First-principles data

cubic Ca6TaO8 in Fm-3m / BEEF-vdW (remark: doubtful: it includes the strain energy of another functional's geometry) / formation enthalpy -2.98 eV/atom
rhombohedral Co3Cu2 in R-3m, (10-11) slab, slab thickness = 6.4 Å / r2SCAN+rVV10 / calculated E_g 0.00 eV